Calculated properties

- NaTaO2 (space group P63/mmc): MACE-MPA-0 (machine-learned potential) elastic constant C44 94.55 GPa, Poisson's ratio (Hill average) 0.242, longitudinal speed of sound in a polycrystal 5.926 km/s, transverse speed of sound in a polycrystal 3.459 km/s, elastic Debye temperature 514.0 K
- 2H-CuAlO2 (space group P63/mmc), -0.8% biaxial strain in the (10-10) plane: PBEsol lowest optical phonon at the zone centre (negative if imaginary) 69.85 cm⁻¹